{"formula": "trigonal TiSi2", "sg": "P3212", "case": "Zn incorporated on the Si sublattice, substituted fraction x = 1/18", "xc": "DFT (PBEsol)", "substitution energy [eV]": 1.5}
{"formula": "Ta3B4", "sg": "Immm", "case": "Nb substituting for Ta (12-fold site), 1 in 15", "xc": "DFT (PBEsol)", "substitution energy [eV]": -0.1}
{"formula": "orthorhombic Ag3PS4", "sg": "Pmn21", "case": "Ta incorporated on the Ag sublattice (site 1 of 2), substituted fraction x = 1/12", "xc": "r2SCAN meta-GGA", "substitution energy [eV]": 0.5}
{"formula": "cubic Rb3RhH6", "sg": "Fm-3m", "case": "Sr incorporated on the Rb sublattice (6-fold site), substituted fraction x = 1/12", "xc": "PET-OMat-S (machine-learned potential)", "substitution energy [eV]": 0.7}
{"formula": "cubic TiNbFe4", "sg": "F-43m", "case": "Co incorporated on the Fe sublattice, substituted fraction x = 1/16", "xc": "r2SCAN meta-GGA", "remark": "doubtful", "substitution energy [eV]": -0.1}
{"formula": "triclinic In5Ga3Se4S4", "sg": "P1", "case": "Sb incorporated on the Se sublattice (site 2 of 4), substituted fraction x = 1/8", "xc": "rVV10", "substitution energy [eV]": 1.7}
{"formula": "ε-In2S3", "case": "Sb incorporated on the S sublattice, substituted fraction x = 1/24", "xc": "r2SCAN+D4", "substitution energy [eV]": 2.9}
{"formula": "orthorhombic Ag3PSe4", "sg": "Pmn21", "case": "In incorporated on the Ag sublattice (site 2 of 2), substituted fraction x = 1/12", "xc": "r2SCAN meta-GGA", "substitution energy [eV]": 0.2}
{"formula": "L10 CoPt", "sg": "P4/mmm", "case": "Mo substituting for Co, 1 in 16", "xc": "PET-OMat-S (machine-learned potential)", "substitution energy [eV]": -0.3}
{"formula": "stibnite Sb2S3", "sg": "Pnma", "case": "Pb incorporated on the Sb sublattice (3-fold site), substituted fraction x = 1/16", "xc": "DFT-LDA", "remark": "doubtful: it includes the strain energy of another functional's geometry", "substitution energy [eV]": 0.3}
{"formula": "hexagonal CaRuO3", "sg": "P6322", "case": "Na incorporated on the Ca sublattice, substituted fraction x = 1/6", "xc": "DFT (PBEsol)", "substitution energy [eV]": 3.2}
{"formula": "skutterudite SrRu4Sb12", "case": "Ga incorporated on the Sb sublattice, substituted fraction x = 1/24", "xc": "r2SCAN meta-GGA", "substitution energy [eV]": 0.7}